Simulation summary

formula & case & theory & remark & result \\
\hline
TiN(100) (clean surface) & reaction Ru(EtCp)2 → C14H17Ru* + H* (by C-H scission, on the surface's metal atoms; Ru(EtCp)2 = bis(ethylcyclopentadienyl)ruthenium) at a full inhibitor layer of diethyl sulfide (bound by Et2S → C2H5S* + C2H5*; 2.2 per nm²), less one molecule per cell,, 1.78 nm² surface unit cell, gas-phase pressure of 10 Pa & transition-state theory on rev-vdW-DF2//r²SCAN+rVV10 & not checked against measurements; no saddle was found; the inhibitors move aside, over an unknown barrier; the products lie above the transition state; with estimated vibrations & log10 of the reaction probability at 250 °C -6.4 \\
hydroxylated monoclinic HfO2(-111) slab with a terminal OH density of 2.3 nm⁻² and a bridging OH density of 2.3 nm⁻² & reaction [C4H9S]* + MoO2Cl2 → Cl* + [C4H9S]MoO2Cl at a full inhibitor layer of butanethiol (bound by BuSH + OH* → C4H9S* + H2O; 3.8 per nm²), 1.31 nm² surface unit cell, gas-phase pressure of 10 Pa & transition-state theory on ωB97M-V//r²SCAN+rVV10 & not checked against measurements; a higher saddle may lie on the way; its electronic state is in doubt; no saddle was found; the products lie above the transition state; with estimated vibrations & log10 of the reaction probability at 400 °C -1.9 \\
bare W(110) & reaction HfCl4 → HfCl3* + Cl* at a full inhibitor layer of FC6H4NH2 (bound by FC6H4NH2 → C6H5NF* + ½ H2; 2.7 per nm²), 1.48 nm² cell, gas at 10 Pa & transition-state theory on optB88-vdW//r²SCAN+rVV10 & not checked against measurements; from a constrained structure, not a true saddle; may include the layer's own decomposition; the inhibitors move aside, over an unknown barrier; with estimated vibrations & log10 of the reaction probability at 250 °C 0.0 \\
amorphous SiO2 with 4.1 OH per nm² & reaction [C4H10O3P]* + Mo(PhEt)2 → [C4H10O3P]Mo(PhEt)* + PhEt (Mo(PhEt)2 = bis(ethylbenzene)molybdenum) at a full inhibitor layer of butylphosphonic acid (bound by BuPO3H2 + OH* → PC4H10O3* + H2O; 3.4 per nm²), less one molecule per cell,, 1.45 nm² cell, gas at 10 Pa & transition-state theory on optB88-vdW//r²SCAN+rVV10 & not checked against measurements; no saddle was found; one patch of a glass that a learned potential made; the products lie above the transition state; the slab has a lower form; with estimated vibrations & log10 of the reaction probability at 250 °C -21.5 \\